Calculated properties

At the r2SCAN+rVV10 level, La2Ni2Se5 in Pbam shows a theoretical density of 6.38 g cm⁻³, an energy above the lowest-energy combination of other phases of 200 meV/atom, a cohesive energy (E_coh) of 4.80 eV atom⁻¹ and a density of states at the Fermi level of 0.11 per eV per atom.